First-principles data

formula, system, method, remark, molecular adsorption energy (negative if bound) [eV]
α-cristobalite SiO2(101) (Si-H coverage 4.9 nm⁻²), "(dimethylamino)trimethylsilane adsorbed, surface cell area 1.63 nm²", rev-vdW-DF2//r²SCAN+rVV10, not checked against measurements, -0.38